Calculated properties

PBE+D3(BJ) run on K2TeBr6 [P4/mnc] (remark: doubtful: it includes the strain energy of another functional's geometry) finished: formation energy = -1.3 eV per atom
PBEsol+D3 run on K4BiAsO5 [Amm2] finished: formation energy = -1.4 eV per atom